Calculated properties

CsRb<sub>2</sub>ReO<sub>4</sub> (No. 82) was studied in PBEsol, where its bulk modulus equals 29 GPa.
ordered Cs<sub>0.5</sub>K<sub>0.5</sub>ZnP (No. 164) was studied in PET-OMat-S (machine-learned potential), where its bulk modulus equals 35 GPa.
ScZr<sub>3</sub> (No. 187) was studied in PBEsol, where its bulk modulus equals 87 GPa.
Within PET-MAD-S 1.6 (machine-learned potential), LiHg2TlS4 (I-42m) is found to have a bulk modulus of 44 GPa.
Within PET-OMAD-S (machine-learned potential), In6GaAlSb8 (R3m) is found to have a bulk modulus of 42 GPa.
Within PET-OMat-S (machine-learned potential), Au<sub>4</sub>CuIn (No. 12) is found to have a bulk modulus of 117 GPa.
Within MACE-MPA-0 (machine-learned potential), Pd2Cd3 (P-3m1) is found to have a bulk modulus of 70 GPa.
Be<sub>5</sub>Ti (No. 191) was studied in SevenNet-l3i5 (machine-learned potential), where its bulk modulus equals 107 GPa.
In<sub>5</sub>N<sub>2</sub>P<sub>2</sub>As (No. 160) was studied in MACE-MPA-0 (machine-learned potential), where its bulk modulus equals 69 GPa.
Within PET-OMat-S (machine-learned potential), Ta2WMoC4 (Amm2) is found to have a bulk modulus of 315 GPa.
BaRh2Sb (R-3m) was studied in PBEsol, where its bulk modulus equals 69 GPa.
Within SevenNet-0 (machine-learned potential), Sr2CdB2O6 (C2/m) is found to have a bulk modulus of 84 GPa.
LiPbNO (No. 160) was studied in PBEsol, where its bulk modulus equals 69 GPa.
Mg<sub>3</sub>Sr (No. 225) was studied in PET-OMAD-S (machine-learned potential), where its bulk modulus equals 27 GPa.
Within r2SCAN, LiScNiPb (No. 216) is found to have a bulk modulus of 90 GPa.
Within PET-OMAD-S (machine-learned potential), LaPd<sub>2</sub>Au (No. 123) is found to have a bulk modulus of 108 GPa.
LaMo<sub>2</sub>Si<sub>2</sub>C (No. 123) was studied in PBEsol, where its bulk modulus equals 180 GPa.
Al<sub>6</sub>N<sub>2</sub>P<sub>3</sub>As (No. 156) was studied in PET-MAD-S 1.6 (machine-learned potential), where its bulk modulus equals 97 GPa.
Au<sub>3</sub>In<sub>2</sub>GaO<sub>6</sub> (No. 12) was studied in PBEsol, where its bulk modulus equals 146 GPa.
LaTeCl (No. 186) was studied in PET-OMAD-S+D3(BJ) (machine-learned potential), where its bulk modulus equals 51 GPa.
Ga2Al5P4Sb3 (R3m) was studied in PBEsol, where its bulk modulus equals 67 GPa.
Within rev-vdW-DF2, AlSbSiS (No. 156) is found to have a bulk modulus of 29 GPa.
Within rVV10, Li<sub>2</sub>TeSeO<sub>6</sub>F<sub>2</sub> (No. 8) is found to have a bulk modulus of 20 GPa.
barium hexafluorosilicate (No. 225) was studied in PBEsol+D3, where its bulk modulus equals 49 GPa.